Computed values

1. ordered Mo$_{1.5}$W$_{1.5}$Al$_{4}$ in Amm2: DFT-PBEsol (remark: doubtful: the cell and its end members may not have kept one structure) W$_{3}$Al$_{4}$–Mo$_{3}$Al$_{4}$ mixing energy (I4/mmm endmembers as reference) 0.075 meV per atom